First-principles data

scalar-relativistic r2SCAN run on isolated neutral P–Ta atom pair, lowest electronic state found, positive if the Ta end is positive finished: electric dipole moment μ(r = 1.2 Å) = -0.37 D, electric dipole moment μ(r = 1.3 Å) = -0.72 D, electric dipole moment μ(r = 1.4 Å) = 0.26 D, electric dipole moment μ(r = 1.5 Å) = 0.78 D, electric dipole moment μ(r = 1.6 Å) = 1.66 D, electric dipole moment μ(r = 1.8 Å) = 2.91 D
PBE0-D3(BJ) run on gaseous WI5 finished: electric dipole moment = 1.86 D, E_HOMO = -6.66 eV, calculated HOMO/LUMO gap, ΔEH-L = 2.15 eV, zero point energy = 8.6 kJ mol⁻¹, standard-state entropy at 298 K = 494 J/(mol K), harmonic wavenumber of the strongest infrared band = 200 cm⁻¹
ωB97M-V without VV10//ωB97X-D3(BJ) run on gaseous Hf(OMe)2, name: dimethoxohafnium finished: μ = 1.43 D
ωB97M-V without VV10//ωB97X-D3(BJ) run on gaseous HfCl3(StBu), name: (tert-butanethiolato)trichlorohafnium finished: μ = 3.01 D
PBE0-D3(BJ) run on gaseous AsH2(NCO) finished: electric dipole moment = 2.78 D, E_HOMO = -7.80 eV, calculated HOMO/LUMO gap, ΔEH-L = 6.74 eV, zero point energy = 76.3 kJ mol⁻¹, standard-state entropy at 298 K = 309 J/(mol K), harmonic wavenumber of the strongest infrared band = 2354 cm⁻¹
ωB97M-V without VV10//ωB97X-D3(BJ) run on gaseous GaBr3(SMe2), name: tribromo(dimethyl sulfide)gallium finished: μ = 6.17 D
ωB97M-V without VV10//ωB97X-D3(BJ) run on gaseous FeCp(CO)2, name: dicarbonyl(cyclopentadienyl)iron finished: μ = 2.06 D
ωB97M-V without VV10//ωB97X-D3(BJ) run on gaseous Se(NCO)2, name: bis(isocyanato)selenium finished: μ = 1.82 D
ωB97M-V without VV10//ωB97X-D3(BJ) run on gaseous SiMe2(OEt), name: ethoxodimethylsilicon finished: μ = 1.00 D
scalar-relativistic r2SCAN run on isolated neutral Zn–Re atom pair, lowest electronic state found, positive if the Re end is positive finished: electric dipole moment μ(r = 2.4 Å) = 0.54 D, electric dipole moment μ(r = 2.6 Å) = -0.98 D